Calculated properties

Compound & Space group & Case & Method & Remark & Result \\
\hline
monoclinic C8H5NiS5 & No. 4 & P = 1.5 GPa & r²SCAN+rVV10 & - & magnetic moment 0.05 μ_B/atom \\
monoclinic Ag2Bi2SeS5 & No. 8 & P = 3 GPa & GGA-PBEsol & - & theoretical band gap 0.00 eV \\
rhombohedral SrLa2Pd9 & No. 166 & P = 12 GPa & r²SCAN & - & a-axis length 5.301 Å; length of lattice vector c 26.31 Å; density ρ 10.29 g cm⁻³; average nearest-neighbor distance 2.739 Å; shortest Sr–neighbor distance in the first coordination shell 3.061 Å; longest center-to-vertex distance in the Sr coordination polyhedron 3.635 Å \\
rhombohedral Co2AgAl4 & No. 166 & non-spin-polarized & r²SCAN & doubtful: it includes the strain energy of another functional's geometry & energy difference ΔE relative to the calculation started from ferromagnetic (FM) order 109.5 meV per Co atom \\
tetragonal Cu2AlGaSe4 & No. 82 & - & PBEsol+SOC & - & theoretical minimum direct energy gap 0.447 eV \\
Sn2Nb2O7 & C2/m & - & HLE17 & doubtful & electron band mass 1.20 m_e \\
monoclinic Co3Pt2Cu & No. 12 & - & PBEsol+DMFT & - & theoretical band gap 0.00 eV \\
monoclinic Sr2Au2InGa5 & No. 5 & - & r²SCAN+SOC & - & theoretical band gap 0.00 eV \\
trigonal Ti3TaSe8 & No. 164 & at the lattice parameters of Hf3TaSe8 & r²SCAN+rVV10 & - & average DOS within approximately ±0.4 eV of the Fermi level 0.459 states/eV per atom \\
NbAlMo6 & P4/mmm & - & GGA-PBEsol & - & reflectance at 589 nm 62.30 %; refractive index at a wavelength of 589 nm 3.657; absorption index k at 589 nm 4.136; refractive index at a wavelength of 193 nm 0.986; absorption index k at 193 nm 2.843 \\
rhombohedral Pd3Si4 & No. 166 & (0001) biaxial strain, ε = -1.2% & GGA-PBEsol & - & average DOS within approximately ±0.2 eV of the Fermi level 0.337 states/eV per atom; E(ε) − E(0) 3.334 meV per atom; average in-plane stress (σ_xx + σ_yy)/2 (tensile > 0) -2.826 GPa \\
rhombohedral W5Al2C3 & No. 166 & (11-20) biaxial strain, ε = -4.5% & r²SCAN & - & length of lattice vector c 46.24 Å; density ρ 13.65 g cm⁻³; average nearest-neighbor distance 2.185 Å; shortest C–neighbor distance in the first coordination shell 2.044 Å; longest center-to-vertex distance in the C coordination polyhedron 2.193 Å; relative change in the (11-20) interplanar spacing 5.343 % \\